First-principles data

With DFT-r2SCAN, we obtain for P on Si's site next to a vacancy of O in ZrSiO4 (space group I41/amd) (charge +1, atom: Zr with 7 O at 2.06 to 2.27 Å, 2.2 Å from the defect) a Bader charge of Zr (ground state) of 2.70 e and a change in the Bader charge of Zr (from the perfect crystal) of -0.05 e.

Calculations on the La-Si pair (La_Zr–Si_Hf) in ZrHfO4 (space group Pc) (polar orthorhombic, layer-by-layer Hf/Zr ordering on (001), defect charge -1) with DFT-r2SCAN yield a Bader charge of Zr (one atom 3.9 Å from the defect's centre) of 2.69 e, a Bader charge of O (one atom 4.0 Å from the defect's centre) of -1.29 e, a Bader charge of O (one atom 4.1 Å from the defect's centre) of -1.33 e, a Bader charge of Hf (one atom 4.6 Å from the defect's centre) of 2.65 e and a Bader charge of Zr (one atom 4.9 Å from the defect's centre) of 2.66 e.